crystal	symmetry	case	functional	remark	result
AgBO4Zn2	I-42m	(100) slab, 7.1 Å film	LDA	doubtful: it includes the strain energy of another functional's geometry	surface energy per unit area 1.83 J/m2
As2CuLu	P4/nmm	(100) slab, 5.7 Å film	vdW-DF	-	density of states within about 0.2 eV of the Fermi energy 0.518 states/eV per atom